With GGA-PBEsol, we obtain for the (110) surface plane of zinc-blende BAs (21.9 Å slab) an ionization potential (IP) of 5.07 eV.

Calculations on the (11-20) surface plane of In2GaAl2P5 (indium gallium aluminum phosphide) in R3m (4.0 Å slab) with HSE06+D3(BJ) yield an ionization potential (IP) of 6.18 eV.

Calculations on the (110) surface of InAlN2 in I-42d (6.6 Å film) with HSE yield an ionization potential (IP) of 5.93 eV.

With r²SCAN, we obtain for the (100) surface plane of ordered AlSe0.5S0.5 in Pmn21 (5.6 Å slab) an ionization potential (IP) of 5.17 eV.